Relaxed structures from a DFT study of these cases:
- N on O's site with added F near the interface of amorphous SiO2 on amorphous InGaZnO4
- N on O's site near the interface of amorphous SiO2 on amorphous InGaZnO4

They can include metastable forms and reference structures, such as a clean host or a free molecule. Learned potentials proposed many of the starting structures, and made any amorphous part.

A periodic cell (FGa20In20NO149Si35Zn20, charge +3, net moment 1 μB), relaxed in r2SCAN:
246
Lattice="11 0 0 0 11 0 0 0 26.3236" pbc="T T T"
O 6.857 4.507 0.067
Si 9.331 10.029 0.131
O 7.659 10.047 0.236
Zn 8.765 2.024 0.322
O 4.538 10.305 0.332
O 6.714 1.865 0.356
Zn 0.564 5.748 0.48
O 9.92 0.499 0.552
O 1.643 7.415 0.56
Ga 6.19 0.13 0.671
O 1.921 2.445 0.695
O 4.619 3.662 0.657
O 1.779 10.302 0.702
In 5.452 5.818 0.977
O 6.873 7.36 1.056
O 10.026 8.955 1.129
O 9.663 5.823 1.17
In 0.82 0.912 1.625
O 9.215 3.001 1.944
Zn 2.958 3.799 1.883
Ga 0.903 8.69 1.866
In 8.777 7.456 2.045
O 1.16 4.789 2.15
O 6.038 0.017 2.472
Zn 4.43 9.634 2.551
Ga 10.625 3.876 2.697
O 4.34 5.554 2.685
O 2.545 8.675 2.855
O 3.328 0.199 3.093
O 10.842 7.613 3.149
O 0.478 10.444 3.144
Zn 7.921 2.443 3.153
O 0.489 2.252 3.39
O 3.427 2.99 3.636
O 6.197 2.989 3.597
Zn 3.637 7.197 3.633
O 8.123 8.634 3.641
In 4.849 1.399 3.751
Ga 5.498 4.682 3.868
Zn 7.223 10.314 3.873
O 7.023 5.751 3.963
Zn 0.708 6.067 3.987
O 5.098 8.442 4.085
Ga 2.135 10.2 4.063
O 8.438 0.973 4.311
O 10.216 4.741 4.275
Ga 1.966 2.549 4.613
In 10.516 0.719 4.7
O 2.38 6.427 4.864
Zn 6.759 7.561 4.886
In 9.833 8.446 4.886
O 5.809 0.09 5.125
O 1.761 0.853 5.346
In 8.45 5.04 5.353
O 4.788 4.89 5.536
O 2.638 9.324 5.625
O 1.708 3.871 5.875
O 8.554 7.054 5.923
Zn 4.787 9.452 5.886
O 10.728 10.028 5.868
F 8.056 9.857 6.038
O 0.135 7.212 6.09
In 7.265 1.251 6.193
Ga 3.041 5.193 6.188
O 10.273 2.166 6.346
O 7.449 3.462 6.405
Ga 1.848 7.811 6.399
Zn 0.065 3.93 6.836
O 6.082 8.185 6.832
O 5.343 2.098 6.881
Ga 5.53 3.939 6.968
N 9.312 1.656 7.154
In 2.026 10.78 7.23
O 9.5 4.973 7.335
O 2.932 6.664 7.357
Ga 9.861 6.897 7.462
O 4.136 10.231 7.67
O 3.779 4.253 7.757
Ga 7.367 9.193 7.779
Zn 10.366 9.838 7.806
O 7.084 0.129 7.999
Ga 4.597 0.952 8.032
O 6.455 5.187 7.998
Zn 5.404 6.806 8.09
O 1.445 8.85 8.104
O 9.09 8.494 8.218
O 9.256 2.302 8.32
Ga 7.979 4.061 8.348
O 2.836 1.492 8.419
O 0.426 0.229 8.527
Ga 2.625 3.304 8.722
O 0.775 3.622 8.787
O 0.14 6.502 8.845
In 2.175 7.157 9.33
Zn 10.978 1.862 9.465
O 4.357 7.573 9.492
Ga 6.96 0.983 9.615
O 6.904 2.879 9.587
O 6.818 9.031 9.614
Ga 10.677 4.96 9.652
O 5.088 0.689 9.851
O 8.835 4.814 9.897
In 4.782 9.516 9.908
Zn 0.998 9.796 10.065
O 3.423 3.19 10.439
Zn 5.327 3.777 10.475
O 3.046 5.85 10.718
O 10.21 10.201 10.738
O 6.034 5.606 10.752
O 2.932 10.098 10.798
In 3.09 1.142 10.868
In 8.399 9.256 10.944
O 7.796 0.525 11.147
O 1.064 1.377 11.116
O 1.336 8.108 11.134
Ga 7.822 5.711 11.227
O 9.818 2.421 11.307
O 0.447 4.971 11.318
Ga 4.603 6.637 11.3
Zn 2.328 4.359 11.59
O 8.798 7.201 11.64
Ga 10.488 0.704 11.823
In 7.829 2.584 11.826
O 4.75 8.401 12.037
O 5.69 2.558 12.155
In 0.242 6.87 12.4
Zn 10.551 3.789 12.573
O 7.69 4.51 12.639
In 2.703 8.928 12.752
O 7.511 9.354 12.889
O 3.401 1.345 12.964
O 4.497 5.65 13.109
Si 5 1.588 13.347
O 5.764 0.164 13.4
O 9.871 10.942 13.375
Zn 7.789 0.167 13.509
O 2.322 4.254 13.54
O 2.18 6.917 13.498
Ga 5.745 9.066 13.539
O 10.269 5.445 13.623
Zn 8.481 7.765 13.617
O 10.351 8.318 13.622
O 1.317 10.127 13.695
O 8.294 2.002 13.941
In 5.977 4.279 13.922
O 10.977 2.49 13.965
Si 3.094 5.665 13.989
Si 10.804 9.798 14.12
In 2.097 2.305 14.334
O 6.615 7.576 14.42
O 4.124 9.198 14.518
O 4.975 2.586 14.599
Si 9.588 2.398 14.888
Si 9.831 5.37 15.183
O 8.684 6.525 15.422
O 9.264 3.884 15.457
O 6.42 5.173 15.642
O 3.461 5.644 15.55
Si 7.036 6.627 15.692
O 10.339 9.873 15.673
O 9.874 1.409 16.112
O 0.118 5.66 16.098
Si 4.151 9.714 16.086
O 5.488 10.611 16.223
O 2.027 2.093 16.276
O 2.851 10.592 16.44
O 7.955 10.759 16.557
Si 9.566 10.908 16.647
O 4.407 3.719 17.083
Si 3.632 5.12 17.089
O 6.708 7.358 17.083
O 4.309 8.495 17.122
Si 6.562 0.201 17.277
Si 2.555 0.963 17.288
O 6.367 1.81 17.392
Si 0.605 5.516 17.63
O 2.129 4.978 17.681
Si 5.32 7.509 17.919
Si 5.033 2.544 17.984
O 4.506 6.122 18.012
O 3.903 1.387 18.084
O 10.057 10.659 18.15
O 0.537 6.993 18.292
O 1.444 0.701 18.412
O 10.606 4.522 18.42
O 6.44 10.567 18.765
Si 10.987 0.618 19.069
O 10.19 2.017 19.121
O 5.409 3.156 19.438
O 5.791 8.089 19.361
O 2.574 8.067 19.621
Si 10.388 3.511 19.66
Si 1.11 7.376 19.743
Si 5.851 9.622 19.935
O 4.308 9.944 20.313
O 3.16 4.138 20.424
O 9.094 3.953 20.545
O 0.136 8.412 20.513
O 0.17 0.04 20.555
O 0.691 3.49 20.616
O 1.259 6.032 20.624
Si 4.731 3.912 20.68
O 5.363 5.391 20.931
Si 3.305 8.81 20.868
Si 1.763 4.579 21.083
O 6.655 9.783 21.328
Si 0.591 9.72 21.366
O 2.167 9.584 21.714
O 4.027 7.654 21.771
O 4.915 3.027 22.026
Si 8.795 3.957 22.124
Si 5.01 6.423 22.124
O 7.505 3.073 22.512
O 6.411 7.043 22.615
O 1.901 4.645 22.7
O 8.557 5.466 22.682
O 8.857 8.102 22.822
O 10.856 9.8 22.786
Si 6.745 10.417 22.829
O 6.051 0.872 22.915
O 10.135 3.456 22.892
Si 6.079 2.472 22.985
Si 7.908 6.852 23.146
O 8.338 10.668 23.087
O 4.348 5.53 23.343
Si 9.419 9.515 23.392
Si 2.911 4.997 23.892
O 6.118 9.51 24.015
O 5.738 2.942 24.517
Si 10.528 3.446 24.45
O 0.666 2.322 24.727
O 2.939 3.638 24.819
O 2.376 6.258 24.787
O 7.768 6.797 24.788
O 9.648 9.47 24.992
O 10.855 4.905 25.136
O 2.86 9.021 25.094
O 2.886 0.859 25.175
O 9.082 3.151 25.191
Si 2.155 2.324 25.388
In 6.395 8.304 25.581
Si 2.824 7.511 25.72
In 8.727 5.209 25.774
Si 3.014 10.412 25.946
Si 5.9 3.201 26.092
O 4.403 7.253 26.165

A periodic cell (FGa20In20NO149Si35Zn20, net moment 2 μB), relaxed in r2SCAN:
246
Lattice="11 0 0 0 11 0 0 0 26.3236" pbc="T T T"
O 7.615 10.047 0.09
O 4.676 10.144 0.169
O 5.445 1.816 0.349
O 4.359 4.204 0.314
O 6.809 4.31 0.345
Zn 9.487 2.01 0.504
Zn 0.398 5.796 0.53
O 2.053 2.469 0.648
O 1.524 7.455 0.573
Ga 6.272 0.261 0.74
O 2.041 10.324 0.857
In 5.454 5.888 1.002
O 9.511 6.015 1.043
O 6.684 7.54 1.182
O 9.958 9.094 1.212
F 7.788 1.319 1.365
Zn 3.05 3.948 1.817
Ga 0.938 8.807 1.879
O 9.491 3.18 2.025
In 8.657 7.602 1.952
In 1.996 1.014 2.146
O 1.213 4.835 2.17
O 6.029 10.754 2.504
Zn 4.585 9.405 2.608
O 4.426 5.463 2.773
Ga 10.949 3.683 2.928
O 2.705 8.491 2.894
Zn 8.017 2.47 3.016
O 10.958 7.573 3.1
O 3.292 2.585 3.236
O 6.196 2.954 3.231
O 0.726 10.317 3.204
O 3.507 10.976 3.324
O 0.76 2.134 3.561
O 8.166 8.62 3.719
In 5.09 1.296 3.845
Zn 0.923 6.058 3.81
Zn 3.76 7.045 3.766
Zn 7.447 10.4 3.824
Ga 5.687 4.591 3.858
O 7.145 5.729 3.92
O 8.623 0.962 4.166
Ga 2.277 9.903 4.193
O 5.187 8.301 4.268
O 10.499 4.65 4.487
In 10.685 0.657 4.698
In 9.967 8.287 4.8
Ga 2.456 2.259 4.916
Zn 6.888 7.468 4.912
O 2.463 6.243 4.963
O 6.216 0.046 5.288
In 8.553 4.985 5.323
O 1.768 0.557 5.453
O 4.872 4.738 5.521
O 4.176 1.935 5.667
O 7.346 3.36 5.773
O 2.713 9.094 5.767
O 8.683 6.981 5.913
Zn 5.142 9.386 5.933
O 10.181 9.998 5.876
O 1.933 3.616 6.105
In 7.989 1.389 6.238
O 0.219 7.227 6.157
O 10.166 2 6.266
Zn 10.998 3.765 6.337
Ga 3.196 5.007 6.301
Ga 1.975 7.559 6.448
Ga 5.77 3.772 6.846
O 6.34 8.059 6.94
Ga 4.592 1.066 7.228
O 9.558 4.83 7.327
In 2.19 10.593 7.334
O 2.952 6.416 7.474
Ga 9.993 6.705 7.486
O 6.047 2.049 7.617
O 4.422 10.256 7.571
Zn 10.537 9.612 7.74
N 7.658 10.915 7.795
O 4.036 4.031 7.919
O 6.668 5.072 7.879
Ga 7.584 9.018 7.913
O 1.539 8.753 8.211
O 3.022 1.329 8.255
Zn 10.477 1.741 8.256
O 9.27 8.282 8.3
O 0.46 0.129 8.483
O 8.629 2.292 8.45
Zn 5.83 6.784 8.481
Ga 2.562 3.065 8.559
Ga 8.055 4.05 8.642
O 0.72 3.344 8.724
O 0.319 6.314 8.839
Ga 7.014 1.312 9.163
In 2.294 7.038 9.405
O 4.381 7.666 9.491
Ga 10.84 4.747 9.614
O 6.912 8.807 9.66
In 4.883 9.614 9.774
O 6.743 3.182 9.913
Zn 5.024 4.148 9.859
O 9.004 4.907 9.988
O 5.37 0.6 10.068
Zn 1.054 9.748 10.079
O 3.323 3.066 10.33
O 6.212 5.955 10.541
O 3.391 5.646 10.628
O 7.698 0.561 10.832
O 2.935 10.155 10.751
O 10.312 10.303 10.784
In 8.486 9.309 10.923
In 3.349 1.143 11.041
O 1.424 8.049 11.15
O 0.552 4.92 11.324
Ga 7.917 5.775 11.268
O 9.721 2.401 11.398
Ga 4.734 6.696 11.393
Zn 2.403 4.263 11.559
O 8.961 7.242 11.684
Ga 10.632 0.845 11.802
In 7.682 2.607 11.769
O 1.333 1.558 11.923
O 4.778 8.453 12.092
O 5.694 2.462 12.403
In 0.229 6.843 12.38
Zn 10.512 3.783 12.547
O 7.641 4.568 12.626
In 2.736 8.923 12.778
O 7.609 9.392 12.825
O 3.625 1.056 13.15
O 4.582 5.656 13.123
O 2.214 6.826 13.426
O 9.963 10.997 13.362
O 2.462 4.127 13.497
Zn 7.951 0.14 13.642
Si 5.14 1.476 13.61
O 10.226 5.451 13.616
Zn 8.546 7.833 13.625
Ga 5.787 9.145 13.567
O 5.969 0.071 13.658
O 10.439 8.342 13.669
O 1.385 10.136 13.794
Si 3.13 5.575 13.942
In 1.885 1.99 13.989
O 8.211 2.026 13.97
In 5.99 4.163 13.951
O 10.839 2.638 14.084
Si 10.845 9.841 14.14
O 6.675 7.731 14.472
O 4.1 9.171 14.545
O 5.172 2.468 14.856
Si 9.456 2.48 14.934
Si 9.771 5.378 15.169
O 8.68 6.586 15.426
O 9.073 3.96 15.493
O 3.43 5.629 15.528
O 6.367 5.265 15.579
Si 7.026 6.688 15.683
O 10.3 9.957 15.675
O 2.051 1.94 15.975
O 0.072 5.58 16.088
Si 4.066 9.658 16.113
O 9.721 1.481 16.172
O 5.362 10.606 16.284
O 2.73 10.45 16.529
O 7.869 10.73 16.529
Si 9.476 10.954 16.65
O 4.387 3.713 17.08
Si 3.602 5.1 17.057
O 6.698 7.347 17.117
O 4.28 8.434 17.13
Si 2.446 0.942 17.151
Si 6.484 0.168 17.285
O 6.307 1.768 17.445
Si 0.569 5.444 17.613
O 2.101 4.934 17.664
Si 5.296 7.469 17.934
O 3.771 1.377 17.993
Si 4.938 2.495 17.96
O 4.473 6.086 18.009
O 0.478 6.935 18.243
O 9.939 10.691 18.163
O 1.271 0.863 18.259
O 10.583 4.454 18.432
O 6.385 10.51 18.762
Si 10.902 0.643 19.059
O 10.052 2.003 19.258
O 5.279 3.046 19.446
O 5.739 8.055 19.387
O 2.496 8.062 19.563
Si 10.317 3.516 19.724
Si 1.053 7.332 19.689
Si 5.788 9.597 19.95
O 4.234 9.898 20.32
O 0.053 8.348 20.449
O 3.077 4.013 20.526
O 0.197 10.977 20.491
O 9.071 4.069 20.616
O 1.243 5.986 20.551
O 0.62 3.465 20.668
Si 4.659 3.8 20.714
Si 3.224 8.754 20.844
O 5.264 5.297 20.896
Si 1.694 4.556 21.129
Si 0.5 9.64 21.334
O 6.598 9.856 21.315
O 3.931 7.567 21.702
O 2.071 9.486 21.708
O 4.922 2.924 22.044
Si 4.917 6.345 22.082
Si 8.744 3.902 22.194
O 7.523 2.88 22.403
O 6.329 6.954 22.512
O 1.776 4.738 22.73
O 10.705 9.674 22.717
O 8.755 7.89 22.831
O 10.098 3.428 22.94
O 8.352 5.296 22.93
Si 6.661 10.351 22.878
Si 6.098 2.438 23.037
O 6.036 0.832 23.115
O 8.256 10.477 23.191
O 4.255 5.483 23.307
Si 7.716 6.743 23.27
Si 9.323 9.291 23.421
Si 2.849 4.941 23.918
O 5.949 9.317 23.869
O 5.89 3.162 24.478
Si 10.486 3.436 24.509
O 2.934 3.471 24.627
O 0.636 2.322 24.754
O 2.353 6.159 24.891
O 7.456 6.723 24.887
O 9.575 9.078 24.996
O 2.851 0.759 25.129
O 2.754 8.971 25.084
O 10.786 4.898 25.178
O 9.068 3.085 25.282
Si 2.144 2.233 25.356
In 6.147 8.494 25.69
In 8.556 5.095 25.813
Si 2.737 7.479 25.769
Si 3.108 10.339 25.924
Si 5.62 3.287 26.083
O 10.082 0.371 26.291
O 4.293 7.295 26.257
Si 9.317 9.996 26.314

A periodic cell (FGa20In20NO149Si35Zn20, charge +1, net moment 1 μB), relaxed in r2SCAN:
246
Lattice="11 0 0 0 11 0 0 0 26.3236" pbc="T T T"
Si 9.305 10.032 0.025
O 10.066 0.408 0.08
O 7.601 10.065 0.138
O 4.343 4.188 0.336
O 6.793 4.316 0.344
O 5.456 1.81 0.376
O 4.584 10.134 0.353
Zn 0.373 5.798 0.54
Zn 9.446 2.061 0.561
O 1.479 7.458 0.585
O 1.986 2.516 0.667
Ga 6.302 0.285 0.804
O 1.913 10.345 0.868
In 5.445 5.884 0.984
O 9.492 6.015 1.073
O 6.706 7.524 1.216
O 9.933 9.094 1.232
F 7.797 1.321 1.462
Zn 2.989 3.981 1.807
Ga 0.831 8.841 1.867
In 8.67 7.598 2.034
In 1.836 1.059 2.147
O 9.428 3.196 2.112
O 1.154 4.884 2.243
Zn 4.474 9.494 2.414
O 6.013 10.831 2.577
O 4.4 5.486 2.757
O 2.473 8.514 2.898
Ga 10.864 3.761 3.004
Zn 7.984 2.47 3.127
O 3.415 0.009 3.228
O 3.222 2.626 3.233
O 6.165 3.012 3.228
O 10.775 7.601 3.172
O 0.617 10.406 3.23
O 0.692 2.214 3.635
Zn 3.584 7.059 3.607
In 4.981 1.369 3.735
O 8.088 8.653 3.833
Ga 5.659 4.64 3.857
Zn 0.808 6.12 3.873
O 7.146 5.784 3.967
O 5.001 8.35 4.019
Zn 7.304 10.438 3.986
Ga 2.206 9.957 4.16
O 8.536 0.951 4.327
O 10.359 4.728 4.566
In 10.668 0.691 4.748
Zn 6.63 7.521 4.679
Ga 2.458 2.328 4.935
In 9.895 8.325 4.92
O 2.406 6.289 4.962
O 5.823 0.011 5.355
O 1.833 0.613 5.438
O 4.878 4.856 5.519
In 8.423 5.142 5.503
O 4.287 2.173 5.647
O 2.695 9.126 5.724
O 7.298 3.393 5.77
Zn 4.859 9.236 5.821
O 10.412 9.986 5.966
O 1.909 3.683 6.102
Ga 3.18 5.053 6.245
O 0.214 7.169 6.185
O 10.212 2.015 6.35
Zn 10.97 3.809 6.322
O 8.621 7.177 6.261
In 8.081 1.545 6.385
Ga 1.973 7.6 6.467
O 6.107 7.881 6.677
Ga 5.647 3.654 6.78
Ga 4.753 0.855 6.901
N 7.999 10.375 6.922
In 2.189 10.618 7.34
O 9.519 4.846 7.36
O 3.162 6.517 7.421
O 6.128 1.855 7.609
Ga 10.116 6.682 7.625
Ga 7.658 8.523 7.557
O 4.382 10.141 7.558
O 6.575 5.008 7.827
O 4.034 4.053 7.89
Zn 10.565 9.589 7.866
O 3.169 1.32 8.037
Zn 5.318 6.645 8.017
O 1.554 8.704 8.168
Zn 10.483 1.736 8.354
O 0.508 0.132 8.534
O 8.543 2.23 8.458
Ga 2.621 2.971 8.511
O 9.366 8.218 8.514
Ga 8.013 4.081 8.641
O 0.758 3.264 8.734
O 0.481 6.161 8.825
O 6.99 9.078 9.255
Ga 6.756 1.531 9.37
In 2.361 7.037 9.425
O 4.44 7.638 9.485
In 4.923 9.611 9.629
Ga 10.904 4.643 9.666
Zn 4.998 4.288 9.844
O 6.713 3.301 9.967
O 9.054 4.844 9.984
O 5.329 0.576 10.134
Zn 1.111 9.75 10.145
O 3.344 3 10.284
O 3.5 5.596 10.593
O 6.305 5.982 10.603
O 7.774 0.645 10.73
In 8.543 9.178 10.66
O 2.976 10.121 10.713
O 10.337 10.272 10.758
In 3.392 1.101 11.082
O 1.466 8.008 11.141
O 0.635 4.881 11.341
Ga 7.983 5.749 11.285
O 9.813 2.385 11.366
Ga 4.824 6.693 11.398
Zn 2.492 4.215 11.541
O 9.059 7.212 11.611
Ga 10.683 0.799 11.796
In 7.798 2.645 11.844
O 1.389 1.497 11.952
O 4.798 8.436 12.086
O 5.795 2.426 12.396
In 0.275 6.813 12.395
Zn 10.641 3.743 12.586
O 7.603 9.374 12.554
O 7.718 4.575 12.674
In 2.788 8.883 12.802
O 4.615 5.638 13.117
O 3.714 1.04 13.175
O 10.012 10.954 13.345
O 2.251 6.796 13.416
Zn 8.028 0.074 13.476
O 2.511 4.092 13.476
Zn 8.578 7.901 13.505
Ga 5.831 9.153 13.519
Si 5.24 1.461 13.617
O 10.28 5.418 13.614
O 6.07 0.049 13.669
O 10.465 8.315 13.664
O 1.425 10.09 13.8
O 8.287 1.966 13.926
Si 3.167 5.544 13.94
In 1.954 1.95 14.015
In 6.034 4.18 13.97
O 10.896 2.582 14.093
Si 10.882 9.805 14.152
O 6.822 7.835 14.45
O 4.161 9.176 14.538
Si 9.498 2.44 14.928
O 5.271 2.464 14.854
Si 9.802 5.353 15.167
O 9.092 3.927 15.45
O 8.738 6.57 15.432
O 6.368 5.367 15.536
O 3.449 5.598 15.522
Si 7.102 6.751 15.668
O 10.311 9.933 15.671
O 2.105 1.96 15.994
O 0.105 5.521 16.09
Si 4.11 9.67 16.111
O 9.743 1.452 16.171
O 5.396 10.623 16.299
O 2.768 10.465 16.509
O 7.897 10.706 16.596
Si 9.5 10.927 16.667
O 4.427 3.708 17.078
Si 3.638 5.096 17.061
O 6.738 7.407 17.095
O 4.301 8.439 17.123
Si 2.489 0.946 17.165
Si 6.51 0.169 17.323
O 6.345 1.773 17.476
Si 0.595 5.425 17.622
O 2.141 4.949 17.681
Si 5.333 7.482 17.921
O 3.811 1.375 18.01
Si 4.972 2.5 17.98
O 4.53 6.087 17.986
O 0.469 6.92 18.24
O 10.003 10.669 18.166
O 1.311 0.871 18.265
O 10.62 4.431 18.447
O 6.376 10.523 18.804
Si 10.943 0.64 19.064
O 10.076 1.99 19.264
O 5.756 8.055 19.385
O 5.285 3.067 19.465
O 2.475 8.042 19.571
Si 10.335 3.501 19.74
Si 1.023 7.329 19.692
Si 5.773 9.588 19.971
O 4.213 9.875 20.321
O 0.029 8.357 20.446
O 3.081 4.071 20.53
O 0.238 10.984 20.5
O 9.078 4.053 20.622
O 1.191 5.988 20.569
O 0.629 3.454 20.701
Si 4.656 3.82 20.729
Si 3.205 8.732 20.849
O 5.295 5.3 20.935
Si 1.686 4.571 21.143
Si 0.493 9.638 21.34
O 6.554 9.828 21.361
O 3.919 7.551 21.709
O 2.057 9.451 21.732
O 4.887 2.933 22.059
Si 4.918 6.35 22.108
Si 8.726 3.907 22.195
O 7.494 2.898 22.411
O 6.312 6.992 22.555
O 1.775 4.756 22.746
O 10.681 9.699 22.716
O 8.337 5.31 22.927
O 8.753 7.904 22.874
Si 6.624 10.357 22.909
Si 6.071 2.446 23.04
O 10.067 3.43 22.963
O 6.006 0.842 23.117
O 8.22 10.486 23.218
O 4.258 5.491 23.339
Si 7.71 6.753 23.283
Si 9.31 9.32 23.435
Si 2.845 4.952 23.933
O 5.905 9.367 23.95
O 5.862 3.155 24.492
Si 10.464 3.432 24.526
O 2.911 3.481 24.65
O 0.614 2.313 24.759
O 2.354 6.165 24.92
O 7.45 6.73 24.906
O 9.574 9.145 25.018
O 2.736 8.988 25.132
O 2.844 0.777 25.201
O 10.771 4.893 25.199
O 9.051 3.089 25.315
Si 2.116 2.251 25.375
In 6.177 8.479 25.721
In 8.547 5.109 25.829
Si 2.712 7.487 25.8
Si 3.043 10.35 25.992
Si 5.607 3.281 26.092
O 4.269 7.321 26.314

A periodic cell (FGa20In20NO149Si35Zn20), relaxed in r2SCAN:
246
Lattice="11 0 0 0 11 0 0 0 26.3236" pbc="T T T"
O 7.717 10.068 0.236
Si 9.419 10.065 0.2
O 6.749 4.221 0.307
O 4.658 10.041 0.294
O 4.292 4.094 0.396
Zn 0.384 5.724 0.521
O 10.213 0.421 0.63
O 5.375 1.728 0.565
Zn 9.355 2.094 0.65
O 1.978 2.352 0.625
O 1.584 7.323 0.577
O 1.902 10.11 0.728
Ga 6.302 0.176 0.878
In 5.449 5.809 1.005
O 9.504 6.023 0.975
O 6.682 7.487 1.202
O 10.021 8.929 1.194
F 7.729 1.327 1.472
In 1.242 0.758 1.799
Zn 2.852 3.873 1.783
Ga 0.929 8.61 1.908
In 8.642 7.527 2.004
O 9.254 3.385 2.065
O 1.101 4.795 2.172
Zn 4.48 9.472 2.606
O 5.98 10.797 2.689
O 4.417 5.536 2.762
Ga 10.813 3.672 2.924
O 2.661 8.517 2.885
O 3.252 0.122 2.97
O 6.14 3.069 3.117
O 10.905 7.448 3.127
Zn 7.944 2.499 3.182
O 0.575 10.175 3.202
In 4.782 1.535 3.269
O 0.466 2 3.285
O 3.186 2.93 3.426
Zn 3.69 7.061 3.713
O 8.162 8.65 3.708
Ga 5.631 4.65 3.854
O 7.145 5.732 3.921
Zn 0.854 5.967 3.933
Ga 2.229 10.04 4.103
Zn 7.397 10.419 4.089
O 5.134 8.295 4.23
O 8.553 1.012 4.256
O 10.477 4.554 4.56
In 10.639 0.673 4.712
In 9.964 8.331 4.804
Zn 6.855 7.48 4.859
Ga 2.638 2.243 5.043
O 2.463 6.228 4.963
O 1.772 0.607 5.328
O 4.404 1.686 5.409
In 8.509 4.996 5.371
O 4.881 4.668 5.529
O 7.335 3.305 5.746
O 2.674 9.119 5.664
O 6.139 10.652 5.806
O 8.659 7.015 5.901
O 10.495 9.959 5.907
O 0.206 7.124 6.093
Zn 4.827 8.982 6.062
O 2.017 3.587 6.215
Ga 3.239 5.053 6.293
In 8.14 1.482 6.445
O 10.262 1.963 6.354
Zn 0.036 3.753 6.42
Ga 1.926 7.594 6.443
N 7.558 10.406 6.36
Ga 5.773 3.669 6.854
O 6.204 7.813 6.932
Ga 4.795 0.77 6.972
O 9.534 4.824 7.318
In 2.128 10.61 7.261
O 3.004 6.479 7.444
Ga 9.983 6.702 7.467
Ga 7.522 8.958 7.609
O 4.27 10.087 7.627
O 6.109 1.86 7.661
O 3.1 1.359 7.807
O 6.699 5 7.82
Zn 10.568 9.566 7.808
O 4.098 4.019 7.893
O 1.507 8.718 8.121
O 9.202 8.295 8.221
Zn 10.479 1.732 8.403
Ga 2.568 2.985 8.372
O 0.493 0.12 8.534
O 8.584 2.24 8.465
Zn 5.812 6.686 8.503
Ga 8.055 4.034 8.646
O 0.708 3.339 8.664
O 0.332 6.29 8.792
O 6.908 9.326 9.346
In 2.313 7.016 9.388
Ga 6.628 1.484 9.507
O 4.378 7.678 9.541
Ga 10.864 4.734 9.615
In 4.786 9.662 9.735
Zn 4.864 4.142 9.826
O 5.048 0.672 10.046
O 6.645 3.324 9.953
O 9.026 4.877 9.978
Zn 1.049 9.749 10.127
O 3.174 2.994 10.199
O 6.367 6.236 10.48
O 3.546 5.561 10.565
O 7.749 0.756 10.796
In 8.383 9.671 10.761
O 2.865 10.147 10.824
O 10.347 10.363 10.816
In 3.27 1.149 11.12
O 1.446 8.005 11.093
Ga 8.004 5.864 11.236
O 0.609 4.979 11.295
O 9.854 2.526 11.404
Ga 4.806 6.748 11.357
Zn 2.423 4.247 11.489
O 9.058 7.311 11.622
Ga 10.646 0.91 11.825
In 7.81 2.688 11.793
O 1.349 1.601 12.012
O 4.792 8.502 12.09
In 0.189 6.9 12.339
O 5.78 2.5 12.402
Zn 10.654 3.838 12.603
O 7.658 4.658 12.583
O 7.579 9.48 12.673
In 2.75 8.923 12.78
O 4.614 5.718 13.086
O 3.677 1.131 13.195
O 9.98 0.045 13.379
O 2.502 4.156 13.433
O 2.229 6.853 13.402
Zn 8.555 7.957 13.473
Ga 5.802 9.218 13.541
Zn 7.974 0.203 13.558
Si 5.205 1.547 13.621
O 10.267 5.492 13.627
O 6.013 0.129 13.719
O 10.443 8.384 13.678
O 1.407 10.146 13.791
O 8.273 2.083 13.949
In 6.037 4.239 13.919
Si 3.159 5.606 13.899
In 1.941 2.056 14.044
Si 10.864 9.877 14.144
O 10.896 2.686 14.153
O 6.784 7.852 14.428
O 4.133 9.215 14.552
O 5.241 2.555 14.856
Si 9.487 2.528 14.956
Si 9.79 5.43 15.177
O 9.081 4.01 15.493
O 6.374 5.389 15.521
O 3.45 5.598 15.49
O 8.725 6.64 15.456
Si 7.082 6.788 15.646
O 10.338 10.007 15.683
O 2.139 2.047 16.023
O 0.095 5.588 16.105
Si 4.086 9.704 16.117
O 9.711 1.52 16.196
O 5.395 10.621 16.333
O 2.762 10.529 16.515
O 7.904 10.727 16.592
Si 9.505 10.982 16.666
Si 3.636 5.099 17.029
O 4.453 3.731 17.105
O 6.691 7.452 17.066
O 4.243 8.474 17.142
Si 2.501 1.008 17.173
Si 6.52 0.173 17.333
O 6.357 1.777 17.486
Si 0.606 5.442 17.619
O 2.138 4.928 17.65
Si 5.294 7.506 17.898
O 3.821 1.406 18.042
Si 4.995 2.518 17.994
O 4.499 6.11 17.963
O 10.003 10.708 18.167
O 1.309 0.937 18.26
O 0.541 6.931 18.261
O 10.618 4.466 18.463
O 6.408 10.526 18.819
Si 10.952 0.671 19.059
O 10.066 2.007 19.279
O 5.744 8.049 19.368
O 5.339 3.07 19.484
O 2.558 8.012 19.628
Si 10.333 3.518 19.744
Si 1.091 7.324 19.713
Si 5.815 9.569 19.972
O 0.094 8.367 20.441
O 4.271 9.878 20.381
O 3.108 4.066 20.473
O 0.29 10.998 20.48
O 9.078 4.05 20.644
O 1.223 5.986 20.602
O 0.641 3.455 20.685
Si 4.679 3.825 20.729
Si 3.271 8.725 20.904
O 5.314 5.305 20.955
Si 1.721 4.549 21.118
Si 0.548 9.656 21.324
O 6.636 9.743 21.349
O 2.104 9.462 21.746
O 3.988 7.56 21.79
O 4.863 2.948 22.079
Si 8.74 3.922 22.223
Si 4.978 6.334 22.157
O 7.445 3.005 22.496
O 6.391 6.95 22.596
O 1.839 4.669 22.72
O 10.727 9.728 22.686
O 8.485 5.366 22.933
Si 6.691 10.344 22.872
O 6.016 0.812 22.98
O 10.056 3.34 22.963
Si 6.038 2.416 23.053
O 8.8 7.981 23.097
O 8.276 10.571 23.163
O 4.31 5.439 23.366
Si 7.785 6.762 23.362
Si 9.382 9.449 23.487
Si 2.889 4.86 23.921
O 6.035 9.373 23.968
Si 10.47 3.292 24.522
O 5.771 2.934 24.573
O 2.925 3.382 24.631
O 0.628 2.166 24.71
O 2.351 6.06 24.884
O 7.471 6.647 24.962
O 9.773 9.542 25.042
O 2.839 8.86 25.053
O 2.878 0.659 25.159
O 10.774 4.734 25.222
Si 2.139 2.132 25.336
O 9.048 2.927 25.296
In 6.166 8.426 25.729
Si 2.773 7.373 25.752
In 8.544 4.974 25.86
Si 3.103 10.221 25.941
Si 5.537 3.167 26.168
O 4.34 7.181 26.197
